formula & case & theory & remark & result \\
\hline
bare W(110) slab & C atom (bonded to 3 H and C; one of 2 alike) of intact adsorbed SiMe3(NEt2), coverage 0.88 per nm² & PBEsol ΔSCF on r2SCAN+rVV10 geometries & not checked against measurements; the hole is probably overscreened in this small cell; a charge-transfer final state, so the main line may lie higher & core-level C 1s binding-energy shift (relative to C bonded to 3 H and C in gaseous SiMe3(NEt2), after adding the adsorbate-free surface's work function) 0.08 eV \\
silylated SiO2 (α-cristobalite, (101) face) with 2.4 –OSi(CH₃)₃ and 2.4 residual OH per nm² & C atom (in a molecule with no bond to the surface; bonded to 4 C; one of 2 alike) of intact adsorbed 2,2,6,6-tetramethyl-3,5-heptanedione (enol), coverage 0.61 per nm² & PBEsol ΔSCF on r2SCAN+rVV10 geometries & not checked against measurements; one of several forms of this termination & core-level C 1s binding-energy shift (relative to C bonded to 4 C in gaseous Hthd, a mean over 2 such atoms) -0.41 eV \\
bare Cu(111) slab & C atom (in C2H6Al; bonded to 3 H and Al; one of 2 alike) of the adsorbed product of the step AlMe3 → AlMe2* + Me*, coverage 1.14 per nm² & PBEsol ΔSCF on r2SCAN+rVV10 geometries & not checked against measurements; the product may have lower forms & vacuum-referenced C 1s BE shift (adsorbate-free substrate's work function added) from the vapor-phase AlMe3 value for C with bonds to 3 H and Al -1.50 eV \\
bare Mo(110) slab & C atom (bonded to H, 2 C and Co; one of 3 alike) of intact adsorbed CoCp2, coverage 0.89 per nm² & RPBE ΔSCF on r2SCAN+rVV10 geometries & not checked against measurements; partly dissociated, with a bond stretched by over 18% & E_B(C 1s) + Φ(adsorbate-free surface) − E_B(C 1s of C bonded to 4 H in gas-phase CH4) -2.31 eV \\
bare Al(111) & C atom (bonded to F and 2 C; one of 2 alike) of intact adsorbed hexafluorobutadiene, coverage 0.91 per nm² & RPBE ΔSCF on r2SCAN+rVV10 geometries & not checked against measurements; at best metastable, as a reacted form is lower & core-level C 1s binding-energy shift (relative to C bonded to 2 C and F in gaseous C4F6, after adding the adsorbate-free surface's work function) -3.72 eV \\
amorphous Al2O3 with 7.2 OH per nm² & C atom (bonded to 3 H and Si; one of 3 alike) of intact adsorbed SiMe3(OMe), coverage 0.90 per nm² & HSE06 ΔSCF on r2SCAN+rVV10 geometries & not checked against measurements; one small patch, and a learned potential made the glass; the surface is metastable, as it has a lower form & core-level C 1s binding-energy shift relative to C bonded to 3 H and Si in gaseous SiMe3(OMe) 0.07 eV \\
β-Si3N4(0001) with 6.0 NH2 and 6.0 NH per nm² & C atom (in C6H18HfN3; bonded to 3 H and N; one of 2 alike) of the adsorbed product of the step N-Hf(NEtMe)3* + NH3 → N-Hf(NH2)(NEtMe)2* + HNEtMe (earlier: Hf(NEtMe)4 binds at N-H and loses NEtMe as HNEtMe), coverage 0.67 per nm² & r2SCAN ΔSCF on r2SCAN+rVV10 geometries & not checked against measurements; the product may have lower forms & core-level shift of C 1s, referenced to C bonded to 3 H and N in isolated Hf(NEtMe)4, mean of 4 such atoms -1.59 eV; ΔBE_initial(C 1s) vs. C bonded to 3 H and N in gas-phase Hf(NEtMe)4, 4-atom mean -0.92 eV; final-state (screening) contribution to the C 1s core-level shift relative to C bonded to 3 H and N in gaseous Hf(NEtMe)4, a mean over 4 such atoms -0.67 eV \\
4H-silicon carbide & Fe interstitial defect, 4H polytype, charge +2, atom: C with 4 Si at 1.92 to 1.95 Å and 1 Fe at 2.18 Å, 2.2 Å from the defect & HSE06 ΔSCF on r2SCAN geometries & such values missed their lab check & C 1s BE shift referenced to the same crystallographic site in the pristine host 1.51 eV; C 1s core-level binding energy shift relative to the average over C sites in the perfect crystal 1.53 eV \\
hydroxylated monoclinic ZrO2(001), with 7.5 bridging OH per nm² & C atom (in C5H7O2; bonded to H and 2 C) of reacted acetylacetone (enol) (split into C5H7O2 (on Zr) and H (on O)), coverage 0.93 per nm² & PBEsol ΔSCF on r2SCAN+rVV10 geometries & not checked against measurements; other products may be lower & C 1s binding energy shift relative to C bonded to H and 2 C in gas-phase acetylacetone -1.22 eV \\
hydroxylated (001) surface of anatase TiO2 with 4.7 terminal OH groups per nm² & C atom (in C4H10AlO; bonded to 3 H and Al) of the adsorbed product of the step O-H* + AlMe2(OiPr) → O-AlMe(OiPr)* + CH4, coverage 0.78 per nm² & HSE06 ΔSCF on r2SCAN+rVV10 geometries & not checked against measurements; the real surface's full reconstruction is left out; the product may have lower forms & C 1s CLS (reference: C bonded to 3 H and Al in AlMe2(OiPr) gas) -0.94 eV \\
bare Ir(111) slab & C atom (in C4H12N2Si; bonded to 3 H and N; one of 4 alike) of reacted SiH2(NMe2)2 (split into C4H12N2Si (on Ir) and 2 × H (on Ir)), coverage 0.98 per nm² & r2SCAN ΔSCF on r2SCAN+rVV10 geometries & not checked against measurements; other products may be lower; the hole is probably overscreened in this small cell; a charge-transfer final state, so the main line may lie higher & core-level C 1s binding-energy shift (relative to C bonded to 3 H and N in gaseous SiH2(NMe2)2, after adding the adsorbate-free surface's work function) 0.01 eV; final-state (screening) part of the C 1s shift (relative to C bonded to 3 H and N in gaseous SiH2(NMe2)2, after adding the adsorbate-free surface's work function) -1.61 eV \\
clean (100) facet of the cubic polymorph of TaN (distorted structure) & C atom (bonded to H, O and 2 C) of intact adsorbed AlMe2(OiPr), coverage 0.65 per nm² & PBEsol ΔSCF on r2SCAN+rVV10 geometries & not checked against measurements; the thin slab distorts; the surface is metastable, as it has a lower form; the slab is probably too thin, so it may be 0.4 eV off; the hole is probably overscreened in this small cell & core-level C 1s binding-energy shift (relative to C bonded to H, O and 2 C in gaseous AlMe2(OiPr), after adding the adsorbate-free surface's work function) -1.19 eV \\
clean AlN(10-10) & C atom (bonded to F and 2 C, and to Al of the surface) of intact adsorbed hexafluorobutadiene, coverage 1.08 per nm² & r2SCAN ΔSCF on r2SCAN+rVV10 geometries & not checked against measurements; at best metastable, as a reacted form is lower & ΔBE(C 1s) vs. gas-phase C4F6 C bonded to 2 C and F -2.78 eV; initial-state part of the C 1s shift (relative to C bonded to 2 C and F in gaseous C4F6) -1.15 eV; final-state (screening) part of the C 1s shift (relative to C bonded to 2 C and F in gaseous C4F6) -1.63 eV \\
bare Pd(111) slab & C atom (bonded to H and 2 C, and to Pd of the surface) of intact adsorbed Ru(EtCp)2, coverage 0.95 per nm² & r2SCAN ΔSCF on r2SCAN+rVV10 geometries & not checked against measurements; partly dissociated, with a bond stretched by over 18% & E_B(C 1s) + Φ(adsorbate-free surface) − E_B(C 1s of C bonded to H, 2 C and Ru in gaseous Ru(EtCp)2, heavy neighbors at 1.43, 1.43 and 2.18 Å) -0.75 eV; initial-state part of the C 1s shift (relative to C bonded to H, 2 C and Ru in gaseous Ru(EtCp)2, 1.43, 1.43 and 2.18 Å from its heavy neighbours, after adding the adsorbate-free surface's work function) 1.80 eV; final-state (screening) part of the C 1s shift (relative to C bonded to H, 2 C and Ru in gaseous Ru(EtCp)2, 1.43, 1.43 and 2.18 Å from its heavy neighbours, after adding the adsorbate-free surface's work function) -2.55 eV \\
SiO2 on 4H-SiC(0001) and (000-1) & C atom (bonded to 1 Cl at 1.77 Å and 3 Si at 1.87 to 1.88 Å; bonded to the added Cl; 1.0 Å into the 4H-SiC from the interface at the C face (000-1) of 4H-SiC) at a C dangling bond (backed by three Si) with added Cl (charge 0; 0.1 Å into the 4H-SiC from the interface at the C face (000-1) of 4H-SiC) in a stack & HSE06 ΔSCF & atoms' shifts narrowly missed their lab check; one small model of the interface & C 1s binding energy shift with respect to the same atom without the defect 1.19 eV \\
pristine (001) facet of m-HfO2 & C atom (bonded to H and 2 C; one of 5 alike) of intact adsorbed aniline, coverage 0.95 per nm² & PBEsol ΔSCF on r2SCAN+rVV10 geometries & not checked against measurements; the surface is metastable, as it has a lower form & C 1s binding energy shift referenced to the C bonded to H and 2 C in gas-phase C6H5NH2, average of 5 such atoms 0.33 eV \\